Simulation summary

Crystal, Space group, System, Theory, Remark, Result
Fe2MnPd, Fm-3m, -, SevenNet-l3i5 (machine-learned potential), without LO-TO splitting, highest zone-center phonon 208 cm-1
ZrCu6Al, P4/mmm, cell parameters taken from ZrPt6Al, MACE-MPA-0 (machine-learned potential), -, shear modulus (Hill average) 20.17 GPa; Young's modulus (Hill average) 54.33 GPa; elastic constant C11 80.76 GPa; elastic constant C12 51.30 GPa; elastic constant C13 49.26 GPa; elastic constant C33 72.28 GPa